Simulation summary

r2SCAN+U predicts that Cr2SrBa2O8 (space group P1) has a magnetisation of 0.12 T.